formula; space group; functional; remark; calculated band gap [eV]; experimental value
Sr3YbMn2O8; Amm2, No. 38; DFT-HSE06; -; 0.00; -
Ba2SrGe12O27; C2, No. 5; DFT-HSE06; -; 5.20; -
half-Heusler DyPtBi; -; DFT-HSE06; 4f levels left out; 0.00; -
RbMnZrSe3; Cmcm, No. 63; DFT-HSE06; -; 0.00; -
NbCo4Rh; F-43m, No. 216; DFT-r2SCAN; -; 0.00; -
K2CaHfSe4; P2/m, No. 10; DFT-HSE06; -; 1.70; -
FeMoO4; P21/c, No. 14; DFT-HSE06; -; 2.68; -
Mg4ZrN4; P-1; DFT-HSE06; -; 2.41; -
CaMgRh4; F-43m, No. 216; DFT-HSE06; -; 0.00; -
C12H16CoN6O2S2; P-1, No. 2; r²SCAN+rVV10; -; 1.51; -
Ca3MgBr8; R-3m, No. 166; DFT-HSE06; -; 5.17; -
C24H32Cl12N6O2Pd3; P-1, No. 2; r²SCAN+rVV10; -; 1.77; -
Cu3S2F2; P21/c, No. 14; DFT-HSE06; -; 1.27; -
Ba2AuS; Pmmn; DFT-HSE06; -; 0.00; -
CsCuCdO2; P2/c, No. 13; DFT-HSE06; -; 2.81; -
C4H7N5O; P-1; DFT-HSE06; -; 3.85; -
BaMn2O4; P21/m; DFT-HSE06; -; 3.04; -
Cu2ZnF6; Pnnm, No. 58; r²SCAN+U; -; 3.01; -
Cu2MnGeTe2S2; Fmm2, No. 42; DFT-HSE06; -; 0.98; -
La2PaPuN6; P21/c, No. 14; DFT-r2SCAN; -; 1.01; -
RbPdPaTe3; Cmcm, No. 63; r²SCAN+rVV10; -; 0.45; -
C9H18Cu2N7; P-1, No. 2; r²SCAN+rVV10; -; 1.60; -
Rb3AlH6; Fm-3m, No. 225; DFT-HSE06; -; 3.77; -
Ti4InC2Bi; P-6m2; DFT-r2SCAN; -; 0.00; -
ZnGa2Se2S2; P1, No. 1; DFT-HSE06; -; 2.89; -
Rb3BiBr6; Pnma, No. 62; r²SCAN+rVV10; -; 3.56; -
Cs2AgZnF6; I4/mmm; DFT-HSE06; -; 1.35; -
TiS3; Cmcm, No. 63; GW (G0W0@r²SCAN); -; 1.04; TiS3 (P21/m): band gap = 1.3 eV
SmCuPCl; R-3m, No. 166; DFT-HSE06; 4f levels left out; 1.25; -
RbH2SI; Pmma, No. 51; r²SCAN+rVV10; -; 4.22; -
ZnGe2Br6; C2/c, No. 15; DFT-HSE06; -; 2.94; -
LiV(HPO4)2; P21212, No. 18; DFT-HSE06; -; 3.09; -